DFT results

At the r2SCAN meta-GGA level, ZnCdSn2P2As2 in C2 shows a mean electron effective mass of 0.04 m_e.
According to MS-PBEl, Cs₂SeN₂ in #166 has a mean electron effective mass of 1.51 m_e.
According to v2-sregTM, SnGe8Si3 in Pmm2 (remark: doubtful: the gap is so narrow that the bands may be inverted) has a mean electron effective mass of 0.28 m_e.
According to r2SCAN meta-GGA, RbKPtC₂ in #156 has a mean electron effective mass of 0.28 m_e.